First-principles data

orthorhombic Bi2Co2O5 (space group Iba2); r2SCAN+U+rVV10; mass density 7.69 g/cc; E_compound − E_competing phases 35 meV atom⁻¹